{"compound": "rutile TiO2 with 1 Ti replaced by Y and 1 O by F in a supercell of 16 formula units", "system": "lowest-energy configuration in the search, zero-stress geometry, symmetry Cm, a ≤ b along the parent rutile axes", "method": "PBEsol on r2SCAN+rVV10 geometries", "remark": "this method missed its lab check; the rutile cell can't hold a distortion that may lower it", "ε∞ along a": 6.85, "electronic dielectric constant ε∞ along b": 6.85, "high-frequency relative permittivity parallel to the c axis": 8.14}
{"compound": "SrSnO3 perovskite", "system": "film orientation (110), biaxial strain -2%, space group Pnma (No. 62), pseudocubic frame with a ≤ b", "method": "LDA", "remark": "the same calculation in PBEsol on the r2SCAN+rVV10 structure missed its lab check", "ε∞ along a": 4.33, "electronic dielectric constant ε∞ along b": 4.33, "high-frequency relative permittivity parallel to the c axis": 4.27}
{"compound": "rutile TiO2 with 2 Al for Ti and 1 O vacancy in 8 formula units", "system": "lowest arrangement found, (100) film at -2% biaxial strain, space group P1, the ideal rutile cell's axes", "method": "LDA", "remark": "the same calculation in PBEsol on the r2SCAN+rVV10 structure missed its lab check", "ε∞ along a": 5.74, "electronic dielectric constant ε∞ along b": 5.52, "high-frequency relative permittivity parallel to the c axis": 6.55}
{"compound": "perovskite-type SrTiO3 in which zirconium replaces 1 of the titanium atoms in 4 formula units", "system": "film orientation: (001), in-plane lattice: clamped to SrRuO3, space group: P1, axes: pseudocubic with a ≤ b", "method": "LDA", "remark": "the same calculation in PBEsol on the r2SCAN+rVV10 structure missed its lab check; functionals give different space groups; for one orientation of the dopants", "ε∞ along a": 5.77, "electronic dielectric constant ε∞ along b": 5.77, "high-frequency relative permittivity parallel to the c axis": 5.58}
{"compound": "rutile-phase TiO2 containing 4 Al and 4 Sb in place of Ti atoms per 8 formula units", "system": "zero-stress geometry in P-421m, lowest-energy atomic arrangement found, directions of the perfect rutile cell, taking a ≤ b", "method": "PBEsol on r2SCAN+rVV10 geometries", "remark": "this method missed its lab check", "ε∞ along a": 4.01, "electronic dielectric constant ε∞ along b": 4.01, "high-frequency relative permittivity parallel to the c axis": 4.26}
{"compound": "SrTiO3 perovskite", "system": "coherently strained (111) film, biaxial ε∥ = 0%, R3c symmetry, referred to pseudocubic axes with c ≥ b ≥ a", "method": "PBEsol on r2SCAN+rVV10 geometries", "remark": "this method missed its lab check; its symmetry isn't settled", "ε∞ along a": 6.27, "electronic dielectric constant ε∞ along b": 6.25, "high-frequency relative permittivity parallel to the c axis": 6.25}
{"compound": "rutile polymorph of TiO2", "system": "(110) film strained 50% of the way to the lattice of WO2, space group Imma, the ideal rutile cell's axes a ≤ b", "method": "LDA", "remark": "the same calculation in PBEsol on the r2SCAN+rVV10 structure missed its lab check", "ε∞ along a": 6.85, "electronic dielectric constant ε∞ along b": 6.85, "high-frequency relative permittivity parallel to the c axis": 8.57}
{"compound": "perovskite-type BaTiO3 in which magnesium replaces 1 of the barium atoms in 8 formula units", "system": "fully relaxed, P4mm, pseudocubic setting, a ≤ b ≤ c", "method": "LDA", "remark": "the same calculation in PBEsol on the r2SCAN+rVV10 structure missed its lab check", "ε∞ along a": 6.20, "electronic dielectric constant ε∞ along b": 6.20, "high-frequency relative permittivity parallel to the c axis": 5.59}
{"compound": "perovskite SrTiO3 with 2 Sc for Ti and 1 O vacancy in 8 formula units", "system": "lowest arrangement found, stress-free, space group P1, pseudocubic axes a ≤ b ≤ c", "method": "PBEsol", "remark": "the same calculation in PBEsol on the r2SCAN+rVV10 structure missed its lab check", "ε∞ along a": 5.38, "electronic dielectric constant ε∞ along b": 5.47, "high-frequency relative permittivity parallel to the c axis": 5.16}
{"compound": "perovskite SrHfO3 with 1 Ta for Hf and 1 N for O in 8 formula units", "system": "lowest arrangement found, stress-free, space group P1, pseudocubic axes a ≤ b ≤ c", "method": "PBEsol on r2SCAN+rVV10 geometries", "remark": "this method missed its lab check", "ε∞ along a": 4.56, "electronic dielectric constant ε∞ along b": 4.59, "high-frequency relative permittivity parallel to the c axis": 4.77}
{"compound": "perovskite-type SrTiO3 in which zirconium replaces 1 of the titanium atoms in 4 formula units", "system": "(001)-oriented film under +2% biaxial strain, space group P1, pseudocubic setting with a ≤ b", "method": "PBEsol on r2SCAN+rVV10 geometries", "remark": "this method missed its lab check; for one orientation of the dopants", "ε∞ along a": 5.35, "electronic dielectric constant ε∞ along b": 5.35, "high-frequency relative permittivity parallel to the c axis": 5.55}
{"compound": "TiO2:Ge (rutile, 1 Ge_Ti in 8 f.u.)", "system": "film orientation: (001), biaxial strain: -2%, space group: C2/m, axes: ideal rutile cell with a ≤ b", "method": "PBEsol", "remark": "the same calculation in PBEsol on the r2SCAN+rVV10 structure missed its lab check", "ε∞ along a": 6.99, "electronic dielectric constant ε∞ along b": 6.99, "high-frequency relative permittivity parallel to the c axis": 8.10}
{"compound": "rutile TiO2 with 1 Ti replaced by Al and 1 O by F in a supercell of 8 formula units", "system": "film orientation: (110), biaxial strain: -2%, space group: Cm, configuration: lowest in energy found, axes: ideal rutile cell with a ≤ b", "method": "PBEsol on r2SCAN+rVV10 geometries", "remark": "this method missed its lab check", "ε∞ along a": 6.14, "electronic dielectric constant ε∞ along b": 6.14, "high-frequency relative permittivity parallel to the c axis": 7.15}
{"compound": "perovskite SrTiO3 with 1 Ba for Sr in 4 formula units", "system": "(001) film clamped to the lattice of LaNiO3, space group Cmm2, pseudocubic axes a ≤ b", "method": "PBEsol on r2SCAN+rVV10 geometries", "remark": "this method missed its lab check; for one orientation of the dopants", "ε∞ along a": 6.18, "electronic dielectric constant ε∞ along b": 6.12, "high-frequency relative permittivity parallel to the c axis": 5.33}
{"compound": "Ca2TiO4 in the Ruddlesden-Popper structure", "system": "(001) thin film, -2% biaxial epitaxial strain, Pbca symmetry, a ≤ b along the ideal Ruddlesden-Popper cell axes", "method": "PBEsol", "remark": "the same calculation in PBEsol on the r2SCAN+rVV10 structure missed its lab check", "ε∞ along a": 5.21, "electronic dielectric constant ε∞ along b": 5.21, "high-frequency relative permittivity parallel to the c axis": 4.85}
{"compound": "perovskite-type SrTiO3 in which magnesium replaces 1 of the strontium atoms in 4 formula units", "system": "stress-free, space group Pm, pseudocubic axes a ≤ b ≤ c", "method": "PBEsol", "remark": "the same calculation in PBEsol on the r2SCAN+rVV10 structure missed its lab check", "ε∞ along a": 5.84, "electronic dielectric constant ε∞ along b": 5.73, "high-frequency relative permittivity parallel to the c axis": 5.09}
{"compound": "BaZrO3 perovskite", "system": "I4/mcm phase, (001) film, biaxial strain of -2%, a ≤ b in pseudocubic notation", "method": "PBEsol", "remark": "the same calculation in PBEsol on the r2SCAN+rVV10 structure missed its lab check", "ε∞ along a": 4.94, "electronic dielectric constant ε∞ along b": 4.94, "high-frequency relative permittivity parallel to the c axis": 5.00}
{"compound": "(Zn, Sb) co-doped anatase TiO2 (1 Zn_Ti + 2 Sb_Ti in 8 f.u.)", "system": "stress-free P2 structure, lowest-energy arrangement identified, parent anatase axes, a ≤ b", "method": "LDA", "remark": "the same calculation in PBEsol on the r2SCAN+rVV10 structure missed its lab check", "ε∞ along a": 5.60, "electronic dielectric constant ε∞ along b": 5.60, "high-frequency relative permittivity parallel to the c axis": 5.32}
{"compound": "coherent, periodic multilayer of rock-salt-type MgO and BeO with layers parallel to (111)", "system": "4 and 2 cation planes in turn, stress-free, space group Cm, pseudocubic axes a ≤ b ≤ c", "method": "LDA", "remark": "the same calculation in PBEsol on the r2SCAN+rVV10 structure missed its lab check; the rock-salt cell is partly reconstructed; functionals give different space groups", "ε∞ along a": 3.13, "electronic dielectric constant ε∞ along b": 3.13, "high-frequency relative permittivity parallel to the c axis": 3.13}
{"compound": "rutile TiO2 with 1 Sb for Ti and 1 N for O in 8 formula units", "system": "lowest arrangement found, stress-free, space group Imm2, the ideal rutile cell's axes a ≤ b", "method": "PBEsol", "remark": "the same calculation in PBEsol on the r2SCAN+rVV10 structure missed its lab check", "ε∞ along a": 6.83, "electronic dielectric constant ε∞ along b": 6.83, "high-frequency relative permittivity parallel to the c axis": 8.50}
{"compound": "perovskite-phase SrTiO3 with 1 tungsten substituted for titanium and 1 strontium vacancy for every 4 formula units", "system": "lowest-energy config. found, stress = 0, SG P1, pseudocubic a ≤ b ≤ c", "method": "LDA", "remark": "the same calculation in PBEsol on the r2SCAN+rVV10 structure missed its lab check", "ε∞ along a": 6.34, "electronic dielectric constant ε∞ along b": 6.44, "high-frequency relative permittivity parallel to the c axis": 6.13}
{"compound": "anatase TiO2 supercell of 8 formula units with 1 Ti replaced by Mg and 2 H added interstitially", "system": "stress-free P1 structure, lowest-energy arrangement identified, parent anatase axes, a ≤ b", "method": "PBEsol", "remark": "the same calculation in PBEsol on the r2SCAN+rVV10 structure missed its lab check", "ε∞ along a": 6.28, "electronic dielectric constant ε∞ along b": 6.27, "high-frequency relative permittivity parallel to the c axis": 5.43}
{"compound": "TiO2 (anatase, 16 f.u. cell, 1 Ge in place of Ti)", "system": "stress-free P-4m2 crystal, ideal anatase frame, a no longer than b", "method": "LDA", "remark": "the same calculation in PBEsol on the r2SCAN+rVV10 structure missed its lab check", "ε∞ along a": 6.67, "electronic dielectric constant ε∞ along b": 6.67, "high-frequency relative permittivity parallel to the c axis": 6.16}
{"compound": "perovskite SrTiO3 with 1 Hf for Ti in 4 formula units", "system": "(001) film at -3% biaxial strain, space group P4, pseudocubic axes a ≤ b", "method": "LDA", "remark": "the same calculation in PBEsol on the r2SCAN+rVV10 structure missed its lab check; for one orientation of the dopants", "ε∞ along a": 5.72, "electronic dielectric constant ε∞ along b": 5.72, "high-frequency relative permittivity parallel to the c axis": 5.39}